formula; symmetry; functional; result
cubic HfGeSi₄N₈; F4̄3m; GFN1-xTB (tight binding); B0 193 GPa
rhombohedral ordered GeSe₀.₅Te₀.₅; R3̄m; DFT (PBEsol); volume 23.4 Å^3/atom